Calculated properties

| Compound | Symmetry | Case | Functional | Frequency below which heat is carried in 100 nm grains (50%) [cm-1] | Frequency below which heat is carried in 100 nm grains (90%) [cm-1] |
|---|---|---|---|---|---|
| CdGa<sub>4</sub>Sb<sub>4</sub>Se | R3m, #160 | at 300 K | r2SCAN+rVV10 | 58 | 108 |
| NiFeTeO<sub>6</sub> | P4<sub>2</sub>nm, #102 | at 600 K | r2SCAN+U | 108 | 258 |
| YCuSe<sub>2</sub> | P3m1, #156 | at 300 K | r2SCAN | 45 | 93 |
| Na<sub>4</sub>TiO<sub>4</sub> | P-1, #2 | at 600 K | r2SCAN | 73 | 210 |
| SrMg<sub>2</sub>BiSb | P3m1, #156 | at 300 K | r2SCAN+rVV10 | 53 | 94 |
| NdPdBi | F-43m | at 600 K | r2SCAN+rVV10 | 61 | 101 |
| CaPdTeO<sub>6</sub> | P-31c, #163 | at 300 K | r2SCAN | 105 | 221 |
| SrBOF<sub>3</sub> | P2<sub>1</sub>/c, #14 | at 600 K | r2SCAN | 153 | 884 |
| BaAg<sub>2</sub>Hg<sub>2</sub>O<sub>4</sub> | P4/nbm, #125 | at 300 K | r2SCAN | 36 | 203 |
| CoF<sub>2</sub> | P4<sub>2</sub>/mnm, #136 | at 300 K | r2SCAN+U | 107 | 231 |
| K<sub>5</sub>ScO<sub>4</sub> | Pmmn, #59 | at 300 K | r2SCAN | 52 | 156 |
| InAsO<sub>4</sub> | I4<sub>1</sub>/amd, #141 | at 600 K | r2SCAN | 89 | 257 |
| Ca<sub>2</sub>BN<sub>2</sub>F | Pnma, #62 | at 300 K | r2SCAN | 105 | 207 |
| double perovskite Ba<sub>2</sub>InSbO<sub>6</sub> | - | at 600 K | r2SCAN | 103 | 519 |
| KPt<sub>2</sub>S<sub>3</sub> | R-3m, #166 | at 300 K | r2SCAN | 47 | 171 |
| CsFe<sub>3</sub>(SeO<sub>3</sub>)<sub>2</sub>F<sub>6</sub> | P-3m1, #164 | at 300 K | r2SCAN+U | 85 | 255 |
| Mn2Ga2Se5 | P-3m1 | at 300 K | r2SCAN+rVV10 | 58 | 108 |
| WMo3Te2Se6 | P-6m2 | at 600 K | r2SCAN+rVV10 | 76 | 126 |
| Ca2RhHfO6 | P21/c, #14 | at 300 K | r2SCAN | 80 | 225 |
| LaScS<sub>3</sub> | Pnma, #62 | at 600 K | r2SCAN | 54 | 241 |
| LaInPO | R-3m, #166 | at 300 K | r2SCAN | 72 | 127 |
| YPS<sub>4</sub> | P-1, #2 | at 300 K | r2SCAN+rVV10 | 44 | 163 |
| HgZn<sub>3</sub>O<sub>4</sub> | Pmn2<sub>1</sub>, #31 | at 300 K | r2SCAN | 112 | 184 |
| Sr<sub>3</sub>CaTe<sub>4</sub> | Cmmm, #65 | at 300 K | r2SCAN+rVV10 | 61 | 97 |